First-principles data

* bismuth gallium oxide BiGaO3 in R-3, (11-20) slab, slab thickness = 10.3 Å: r2SCAN meta-GGA mean distance to the nearest neighbour 1.976 Å, distance between the film's outermost nuclei 9.509 Å, shortest distance between two atoms 1.828 Å
* Zr-In-Ga compound ZrIn2Ga in I4/mmm: r2SCAN meta-GGA lattice constant a 4.106 Å, lattice constant c 9.787 Å, density 7.862 g/cm³, mean distance to the nearest neighbour 2.903 Å, shortest distance between two atoms 2.903 Å
* Ag2Al2Se3Te in C2, Sb(Te) defect, substituted fraction x = 1/4: DFT (PBEsol) substitution energy 1.47 eV
* TaAs2 in C2/m, (010) surface, 8.4 Å film: r2SCAN meta-GGA (remark: doubtful) work function 4.70 eV
* scandium bismuth telluride Sc4BiTe3 in I4/mmm: SCAN density of states within about 0.4 eV of the Fermi level 0.705 states/eV per atom
* Ti-In-Al compound Ti3In3Al2, slab cut parallel to the (10-10) plane, about 13 Å thick, orientation given in the ordered crystal's axes, with gallium in place of the outermost aluminum: DFT (PBEsol) work function 3.93 eV
* BiTaO4 in P-1, Zn substituting for Ta (site 1 of 2), 1 in 4: HSE06 hybrid DFT lattice constant a 5.334 Å, lattice constant b 7.838 Å, lattice constant c 7.597 Å, mean distance from the doped site to its 6 nearest neighbours 2.154 Å, change in volume per atom -4.372 %
* BaCaNi4Ge2 in P-6m2, (11-20) surface, 8.1 Å film: r²SCAN+rVV10 (remark: doubtful) density of states within about 0.2 eV of the Fermi level 0.759 states/eV per atom
* InAlPAs in Cm: r2SCAN meta-GGA lattice constant a 17.85 Å, lattice constant b 4.080 Å, lattice constant c 8.194 Å
* half-Heusler HfRhAs in F-43m: r²SCAN+SOC volume 18.4 Å³ per atom
* Sn4S7O in R3: DFT (PBEsol) (remark: doubtful) extinction coefficient at 589 nm 1.986
* zirconium cobalt silicide ZrCoSi in P4/nmm, (100) slab, slab thickness = 16.7 Å: DFT (PBEsol) theoretical band gap 0.00 eV
* Mg-In-Ga compound Mg6InGa5 in C2/m, V(Mg)^0 defect (next to 6 Ga, 2 In and 4 Mg), 24-atom simulation cell: DFT (PBEsol) density of states within about 0.4 eV of the Fermi level 0.379 states/eV per atom
* lead copper fluoride PbCuF4 in C2/m, (010) slab, slab thickness = 11.5 Å: HSE06 hybrid DFT net magnetic moment 0.17 μB per atom
* lanthanum cobalt phosphide oxide in P4/nmm, (100) slab, slab thickness = 5.8 Å: DFT-LDA work function 3.65 eV
* Ca-Ga compound Ca5Ga in P4/mmm: r2SCAN meta-GGA density of states within about 0.2 eV of the Fermi level 0.858 states/eV per atom
* CuNi3O4 in Fmmm: DFT (PBEsol) formation energy -0.82 eV per atom
* Co-Ni-Cu compound Co3NiCu4 in Amm2, V(Co)^0 defect (next to 4 Co, 6 Cu and 2 Ni), 32-atom simulation cell: r²SCAN+rVV10 density of states within about 0.4 eV of the Fermi level 0.693 states/eV per atom, spin polarisation near the Fermi level -59.96 %, net spin moment of the cell 23.24 μB, largest spin moment on one atom 2.009 μB
* silver vanadium fluoride AgVF6 in P42/mcm, neutral antisite vanadium on the Ag sublattice, pure-element reservoirs, 32-atom supercell: DFT (PBEsol) formation energy -3.10 eV
* Hf-Ni-Ga-Bi compound Hf2Ni2GaBi in I-42d: DFT (PBEsol) (remark: without LO-TO splitting) highest zone-center phonon frequency 251 cm⁻¹
* magnesium tetraboride in Pnma, N(B) defect (4-fold site), substituted fraction x = 1/32: r2SCAN meta-GGA lattice constant a 5.566 Å, lattice constant b 4.339 Å, lattice constant c 7.310 Å, change in volume per atom -0.667 %
* Ba2InO3Br in P4/nmm, (100) slab, slab thickness = 6.4 Å: DFT (PBEsol) electron affinity 3.15 eV
* niobium silver tin carbide Nb4AgSnC2 in P-6m2: r²SCAN+D3(BJ) formation energy -0.40 eV per atom
* Mn-Ir compound Mn3Ir in Pm-3m: v2-sregTM theoretical band gap 0.00 eV [measured: Mn3Ir (L12 (AuCu3 type), Pm-3m): band gap = 0 eV (metallic, no gap)]